Al₂Pt₉Pd [P4/mmm]
functional: r2SCAN
mean Bader effective charge QB of Pd: 0.16 e
mean Bader effective charge QB of Pt: -0.51 e
mean Bader effective charge QB of Al: 2.21 e